Calculated properties

Within DFT-r2SCAN, Al4 In2 O9 (P-3c1) is found to have a shear modulus μ of 109 GPa and an E of 282 GPa.
Within DFT-r2SCAN, Ba1 Ga2 Ge1 S6 (P1) is found to have a shear modulus μ of 17 GPa and an E of 44 GPa.
Within DFT-r2SCAN, In1 Mg2 (P-62m) is found to have a shear modulus μ of 18 GPa and an E of 47 GPa.
Within r2SCAN+rVV10, BaSc2O2 (I4/mmm) is found to have a shear modulus μ of 24 GPa and an E of 60 GPa.
Sr3CaS4 (Cmmm) was studied in r2SCAN+rVV10, where its shear modulus μ equals 38 GPa and its E equals 92 GPa.
Al3 Fe1 O8 Sr2 (P2₁) was studied in r2SCAN+U, where its shear modulus μ equals 43 GPa and its E equals 108 GPa.
Within DFT-r2SCAN, Ag5 Pt4 (I4/mmm) is found to have a shear modulus μ of 44 GPa and an E of 122 GPa.
Cr3Si-type Nb₃Rh was studied in DFT-r2SCAN, where its shear modulus μ equals 95 GPa and its E equals 248 GPa.
Fe2 Hf3 Si3 (Cmcm) was studied in r2SCAN+rVV10, where its shear modulus μ equals 103 GPa and its E equals 255 GPa.
Ge1 Mn1 O4 Zn1 (P4₃22) was studied in r2SCAN+U+rVV10, where its shear modulus μ equals 73 GPa and its E equals 193 GPa.
Within DFT-r2SCAN, Gd2OsAg (P4/mmm) is found to have a shear modulus μ of 36 GPa and an E of 93 GPa.
Ti2Mo2C3 (R-3m) was studied in DFT-r2SCAN, where its shear modulus μ equals 141 GPa and its E equals 361 GPa.